| Compound | Space group | Case | Functional | Surface energy per unit area [J/m²] |
|---|---|---|---|---|
| Zn2BeTe3 (100) | Imm2, No. 44 | film thickness 6.3 Å | SevenNet-0 (machine-learned potential) | 0.27 |